In4Te2SeS (P3m1), P3m1 configuration, 0% heteroatomic pairs | MACE-MPA-0+D3(BJ) (machine-learned potential) | total energy minus that of the P3m1 configuration in which 25% of pairs are unlike: 2.996 meV/atom
MgZnO2 (P3m1), P3m1 configuration, 38% heteroatomic pairs | MACE-MPA-0+D3(BJ) (machine-learned potential) | total energy minus that of the P3m1 configuration in which 25% of pairs are unlike: -2.093 meV/atom